Simulation summary

We ran DFT-r2SCAN on Hf4InC3 (P6_3/mmc) and found that its mean Bader basin volume (Hf) is 12.6 Å³, its mean Bader basin volume (In) is 27.8 Å³ and its mean Bader basin volume (C) is 14.1 Å³.
When PaPSe (I4/mmm) is calculated with DFT-r2SCAN, the states at Fermi level with spin-orbit coupling is 1.04 per eV per atom.
When Pd5InP (P4/mmm) is calculated with DFT-r2SCAN, the unscreened plasma energy of free electrons is 3.42 eV, the least unscreened plasma energy over polarisations is 3.18 eV, the plasmonic quality −ε1/ε2 at 633 nm is 0.22, the sunlight absorbed by an opaque piece is 38 %, the daylight through a 10 nm film is 19 % and the width of hyperbolic range is 0.00 eV.
We ran DFT-r2SCAN on CaPd5Bi2 (Immm) and found that its states at Fermi level with spin-orbit coupling is 0.50 per eV per atom.
When Sr2AuZnN (P2_1/m) is calculated with DFT-r2SCAN, the mean interband ε2 from 800 to 2500 nm is 17.
We ran r²SCAN+U on MgZnV4O10 (Amm2) and found that its energy above hull is 25 meV/atom and its density is 3.71 g/cm³.
When NiRh4Zn (C2/m) is calculated with DFT-r2SCAN, the mean Bader charge (Ni) is 0.15 e, the mean Bader charge (Rh) is -0.16 e and the mean Bader charge (Zn) is 0.47 e.
When CaPdAgSn (F-43m) is calculated with DFT-r2SCAN, the mean Bader basin volume (Ca) is 12.5 Å³, the mean Bader basin volume (Pd) is 22.9 Å³, the mean Bader basin volume (Ag) is 21.4 Å³ and the mean Bader basin volume (Sn) is 23.9 Å³.
When Nb3MoO8 (Cm) is calculated with r²SCAN+U, the largest spin moment within a sphere is 1.60 μB.
We ran r²SCAN+rVV10 shifted to the HSE06 gap on Li2AgPuCl8 (P-1) and found that its refractive index at long wavelengths is 2.20, its electronic permittivity is 4.85, its refractive index at 589 nm is 2.20, its birefringence at long wavelengths is 0.738, its birefringence at 589 nm is 0.457 and its onset of direct absorption at 1 per μm is 1.58 eV.
We ran r²SCAN+rVV10 on Cs3ThPu2Te6 (C2/m) and found that its calculated band gap is 0.00 eV.
We ran DFT-r2SCAN on FeAu8 (I4/mmm) and found that its sizes of spin moments (with spin-orbit coupling, Fe) is 3.29 μB.
When La2NiPt3As4 (P-4m2) is calculated with DFT-r2SCAN, the mean interband ε2 from 800 to 2500 nm is 32.
When Ba2GaBiAs (P2_1/m) is calculated with r²SCAN+rVV10, the mean interband ε2 from 800 to 2500 nm is 5.9.
We ran DFT-r2SCAN on BaZn3Sn4O12 (Im-3) and found that its field gradient's asymmetry (Sn) is 0.00, its field gradient Vzz (O) is -7.92 ×10²¹ V/m², its field gradient's asymmetry (O) is 0.93, its quadrupole coupling size (O) is 4.90 MHz and its highest NQR line (O) is 1.31 MHz.
We ran DFT-HSE06 on Na2PbRh2O6 (C2/m) and found that its calculated least direct gap is 2.68 eV, its calculated band gap with spin-orbit coupling is 2.25 eV and its calculated least direct gap with spin-orbit coupling is 2.66 eV.
When In2(BF4)F (Cm) is calculated with r²SCAN+rVV10, the energy above hull is 38 meV/atom, the cohesive energy is 4.49 eV/atom and the density is 4.29 g/cm³.
When Ca2Au3Si (Cm) is calculated with DFT-r2SCAN, the mean Bader charge (Ca) is 1.44 e, the mean Bader charge (Au) is -1.03 e and the mean Bader charge (Si) is 0.21 e.
We ran DFT-r2SCAN on TiCr3Ge2C2 (P3m1) and found that its reflectance (450 nm) is 50 %, its reflectance (550 nm) is 49 %, its reflectance (633 nm) is 52 % and its reflectance (650 nm) is 53 %.
We ran DFT-r2SCAN on PaHg (P-6m2) and found that its reflectance (450 nm) is 63 %, its reflectance (550 nm) is 59 %, its reflectance (633 nm) is 64 % and its reflectance (650 nm) is 65 %.
We ran DFT-r2SCAN on NaCa2TcN4 (Pmn2_1) and found that its calculated band gap is 2.50 eV.
We ran DFT-r2SCAN on La2Cu4Al5 (Fmmm) and found that its field gradient Vzz (La) is 7.13 ×10²¹ V/m², its field gradient's asymmetry (La) is 0.64, its quadrupole coupling size (La) is 35.5 MHz, its highest NQR line (La) is 7.28 MHz, its field gradient Vzz (Cu) is -2.25 ×10²¹ V/m² and its field gradient's asymmetry (Cu) is 0.82.
We ran DFT-r2SCAN on Sc2WRu3 (Cmmm) and found that its mean Bader basin volume (Sc) is 9.7 Å³, its mean Bader basin volume (W) is 15.2 Å³ and its mean Bader basin volume (Ru) is 20.0 Å³.
When La3Al2I2 (C2/m) is calculated with r²SCAN+rVV10, the shear modulus is 23.4 GPa, the Young's modulus is 58.9 GPa, the Poisson ratio is 0.26, the density is 5.29 g/cm³, the hydrostatic bulk modulus is 40.8 GPa and the universal anisotropy index is 0.61.
When Y2CoIrB2N2 (P-4m2) is calculated with DFT-r2SCAN, the states at the Fermi level per eV per atom of its element (Y 4d) is 0.16, the states at the Fermi level per eV per atom of its element (Co 3d) is 0.72, the states at the Fermi level per eV per atom of its element (Ir 5d) is 0.26, the states at the Fermi level per eV per atom of its element (B 2p) is 0.050 and the states at the Fermi level per eV per atom of its element (N 2p) is 0.027.
We ran DFT-r2SCAN on NaZrVO5 (C2/c) and found that its hole mass (along c) is 0.33 m_e, its hole mass (along b) is 20 m_e and its hole mass (normal to the bc plane) is 29 m_e.
When ZnPu2F8 (C2/m) is calculated with r²SCAN+U, the energy of formation is -3.70 eV/atom.
We ran r²SCAN+rVV10 on Tl2Sr2US6 (C2/m) and found that its volume is 29.5 Å³/atom.
We ran r²SCAN+rVV10 on HgGeSb2 (I-42d) and found that its states at Fermi level with spin-orbit coupling is 0.03 per eV per atom.
When szmikite (MnSO4·H2O) is calculated with r²SCAN+U, the elastic constant (C44) is 20.9 GPa, the elastic constant (C55) is 30.8 GPa, the elastic constant (C66) is 20.7 GPa, the elastic constant (C15) is -26.3 GPa, the elastic constant (C25) is -9.0 GPa and the elastic constant (C35) is -6.5 GPa.
When CeCr2Al20 (Fd-3m) is calculated with DFT-r2SCAN, the site moments (Ce) is -0.16 μB and the site moments (Cr) is 1.78 μB.
When UCCl (C2/m) is calculated with r²SCAN+rVV10, the net moment is 0.00 μB/atom.